{"compound": "tetragonal Rh₃Hf₅", "space_group": "P4/mmm", "method": "DFT (r2SCAN)", "NN Hf–Rh separation [angstrom]": 2.78}
{"compound": "rhombohedral Al₂Sc₄Y", "space_group": "R3̄m", "method": "DFT (r2SCAN)", "NN Sc–Al separation [angstrom]": 2.81, "NN Y–Al separation [angstrom]": 3.11}
{"compound": "orthorhombic TlRb₅S₄", "space_group": "Pmmn", "method": "r2SCAN+rVV10", "NN Tl–S separation [angstrom]": 2.58, "NN Rb–S separation [angstrom]": 3.24}
{"compound": "monoclinic TlKGeSe₂S", "space_group": "C2/m", "method": "r2SCAN+rVV10", "NN Ge–S separation [angstrom]": 2.28, "NN Ge–Se separation [angstrom]": 2.30, "NN Tl–Se separation [angstrom]": 3.06, "NN K–Se separation [angstrom]": 3.36}
{"compound": "tetragonal Pt₅CrV₄", "space_group": "P4/mmm", "method": "DFT (r2SCAN)", "NN V–Pt separation [angstrom]": 2.69, "shortest Cr–Cr distance [angstrom]": 2.71, "shortest Pt–Pt distance [angstrom]": 2.71, "shortest V–V distance [angstrom]": 2.71}
{"compound": "monoclinic Ca₂Sr₅", "space_group": "C2/m", "method": "DFT (r2SCAN)", "shortest Sr–Sr distance [angstrom]": 4.14, "shortest Ca–Ca distance [angstrom]": 4.15}
{"compound": "orthorhombic PdTi₂", "space_group": "Cmcm", "method": "DFT (r2SCAN)", "NN Ti–Pd separation [angstrom]": 2.79}
{"compound": "orthorhombic AuCoTi₃", "space_group": "Cmcm", "method": "DFT (r2SCAN)", "NN Ti–Co separation [angstrom]": 2.51, "shortest Ti–Ti distance [angstrom]": 2.77, "NN Ti–Au separation [angstrom]": 2.86}
{"compound": "orthorhombic Ni₅CoV₂", "space_group": "Pbam", "method": "DFT (r2SCAN)", "NN V–Co separation [angstrom]": 2.45, "shortest Ni–Ni distance [angstrom]": 2.48}
{"compound": "tetragonal Al₇PdCa₂", "space_group": "P4̄m2", "method": "DFT (r2SCAN)", "shortest Al–Al distance [angstrom]": 2.58, "NN Pd–Al separation [angstrom]": 2.58, "NN Ca–Al separation [angstrom]": 3.23}
{"compound": "monoclinic ScLa₂Sb₃", "space_group": "C2/m", "method": "r2SCAN+rVV10", "NN Sc–Sb separation [angstrom]": 3.03, "NN La–Sb separation [angstrom]": 3.16}
{"compound": "triclinic C₁₃H₂₀Br₂N₄Ni", "space_group": "P1̄", "method": "r2SCAN+rVV10", "NN H–C separation [angstrom]": 1.08, "NN N–C separation [angstrom]": 1.34, "NN N–Ni separation [angstrom]": 1.97, "NN Ni–Br separation [angstrom]": 2.36}
{"compound": "orthorhombic SrO₂", "space_group": "Immm", "method": "DFT (r2SCAN)", "shortest O–O distance [angstrom]": 1.50, "NN Sr–O separation [angstrom]": 2.56}
{"compound": "HgZnSn2Sb4", "space_group": "I-4", "method": "r2SCAN+rVV10", "NN Zn–Sb separation [angstrom]": 2.64, "NN Hg–Sb separation [angstrom]": 2.79, "NN Sn–Sb separation [angstrom]": 2.82}
{"compound": "rhombohedral Li₂SeO₄", "space_group": "R3̄", "method": "DFT (r2SCAN)", "NN Se–O separation [angstrom]": 1.64, "NN Li–O separation [angstrom]": 1.93}
{"compound": "monoclinic Ga₂ZnSr₂", "space_group": "C2/m", "method": "DFT (r2SCAN)", "shortest Ga–Ga distance [angstrom]": 2.53, "NN Zn–Ga separation [angstrom]": 2.66, "NN Sr–Zn separation [angstrom]": 3.21, "NN Sr–Ga separation [angstrom]": 3.23}
{"compound": "tetragonal La₂SrBa", "space_group": "P4mm", "method": "DFT (r2SCAN)", "shortest La–La distance [angstrom]": 3.69, "shortest Ba–Ba distance [angstrom]": 3.97, "shortest Sr–Sr distance [angstrom]": 3.97}
{"compound": "monoclinic UAuI₆", "space_group": "C2/m", "method": "r2SCAN+rVV10", "NN Au–I separation [angstrom]": 2.85, "NN U–I separation [angstrom]": 2.91}
{"compound": "rhombohedral Zn₉HfMg₂", "space_group": "R3̄m", "method": "DFT (r2SCAN)", "shortest Zn–Zn distance [angstrom]": 2.52, "NN Mg–Zn separation [angstrom]": 2.92, "NN Hf–Zn separation [angstrom]": 2.96}
{"compound": "orthorhombic Pa₂RbS₅", "space_group": "Immm", "method": "r2SCAN+rVV10", "NN Pa–S separation [angstrom]": 2.63, "NN Rb–S separation [angstrom]": 3.43}
{"compound": "Mg2ScTa3N6", "space_group": "C2/m", "method": "DFT (r2SCAN)", "NN Ta–N separation [angstrom]": 2.12, "NN Mg–N separation [angstrom]": 2.19, "NN Sc–N separation [angstrom]": 2.21}
{"compound": "BaAgInSn2", "space_group": "I-4m2", "method": "DFT (r2SCAN)", "shortest Sn–Sn distance [angstrom]": 2.85, "NN Ag–Sn separation [angstrom]": 2.91, "NN In–Sn separation [angstrom]": 2.91, "NN Ba–Sn separation [angstrom]": 3.79}
{"compound": "Ti2PdZn3", "space_group": "Fmmm", "method": "DFT (r2SCAN)", "shortest Zn–Zn distance [angstrom]": 2.47, "NN Pd–Zn separation [angstrom]": 2.54, "shortest Ti–Ti distance [angstrom]": 2.62}
{"compound": "tetragonal Nb₂CaCs₂O₇", "space_group": "I4/mmm", "method": "DFT (r2SCAN)", "NN Nb–O separation [angstrom]": 1.85, "NN Ca–O separation [angstrom]": 2.71, "NN Cs–O separation [angstrom]": 2.91}
{"compound": "monoclinic AuNaP₂", "space_group": "C2/c", "method": "DFT (r2SCAN)", "shortest P–P distance [angstrom]": 2.20, "NN Au–P separation [angstrom]": 2.37, "NN Na–Au separation [angstrom]": 2.98}
{"compound": "orthorhombic Ag₂BaSe₂", "space_group": "Pnma", "method": "r2SCAN+rVV10", "NN Ag–Se separation [angstrom]": 2.64, "NN Ba–Se separation [angstrom]": 3.30}
{"compound": "rhombohedral ZnMo₂C", "space_group": "R3m", "method": "DFT (r2SCAN)", "NN Mo–C separation [angstrom]": 2.10, "NN Mo–Zn separation [angstrom]": 2.78}
{"compound": "monoclinic RhNi₃B₂", "space_group": "C2/m", "method": "DFT (r2SCAN)", "NN Ni–B separation [angstrom]": 1.98, "NN Rh–B separation [angstrom]": 2.10}
{"compound": "trigonal GaPbRbF₆", "space_group": "P312", "method": "DFT (r2SCAN)", "NN Ga–F separation [angstrom]": 1.91, "NN Pb–F separation [angstrom]": 2.45, "NN Rb–F separation [angstrom]": 2.85}
{"compound": "orthorhombic Sn₂RhMg₈", "space_group": "Immm", "method": "DFT (r2SCAN)", "NN Mg–Rh separation [angstrom]": 2.59, "shortest Mg–Mg distance [angstrom]": 2.97, "NN Mg–Sn separation [angstrom]": 2.98}
{"compound": "monoclinic Ag₂SrGeF₈", "space_group": "P2/m", "method": "DFT (r2SCAN)", "NN Ge–F separation [angstrom]": 1.79, "NN Ag–F separation [angstrom]": 2.36, "NN Sr–F separation [angstrom]": 2.44}
{"compound": "monoclinic Au₅Si₂Te₇", "space_group": "C2", "method": "r2SCAN+rVV10", "NN Si–Te separation [angstrom]": 2.54, "NN Au–Te separation [angstrom]": 2.67}